First-principles data

r2SCAN meta-GGA run on YNbO4 [P21], neutral Y interstitial, 24-atom cell, from the pure elements (remark: doubtful: it includes the strain energy of another functional's geometry) finished: formation energy = 1.99 eV